Computed values

Compound; Space group; Case; Method; Remark; Result
VMo3Te2S6; Pm; +1.6% uniaxial strain along [100], other dimensions held; r2SCAN+D3(BJ); -; "DOS near EF (about ±0.4 eV) 0.356 states/eV per atom; strain energy per atom 2.843 meV/atom; axial stress under uniaxial loading (tensile positive) 2.820 GPa"
trigonal AlCaLiF₆; P312; -; PET-MAD-S 1.6+D3(BJ) (machine-learned potential); -; relative energy vs. P3̄1c ordering 1.149 meV/atom
rutile SnO₂; -; +1.6% biaxial strain parallel to (001); revTPSS; -; "hole effective mass (harmonic mean over directions) 1.409 m_0; strain energy per atom 5.246 meV/atom; avg. in-plane stress (+ = tension) 4.405 GPa"
trigonal ordered ReS₁.₅Te₀.₅; P3m1; -; GGA-PBE; -; magnetic moment per atom 0.1 μ_B/atom
PrHg2; P6/mmm; -; DFT-LDA; not the ground state; magnetic moment per atom 0.8 μ_B/atom
orthorhombic Pt₃SrO₆; Cmmm; -; MACE-MPA-0 (machine-learned potential); -; "G_Hill 59.37 GPa; modulus of elasticity (Hill average) 159.1 GPa"
tetragonal NbSiAs; P4/nmm; -; PET-OMAD-S (machine-learned potential); without LO-TO splitting; ω_max(Γ) 410 1/cm
rhombohedral Cd₂AsBr; R3m; -; PET-OMat-S+D3(BJ) (machine-learned potential); doubtful: the cell is unstable against strain in DFT; "elastic modulus C44 3.52 GPa; Voigt-Reuss-Hill Poisson ratio ν_VRH 0.368; vL (polycrystal) 2.780 km/s; transverse sound velocity vt of the polycrystalline aggregate 1.271 km/s; Debye temperature (elastic) 135.9 K"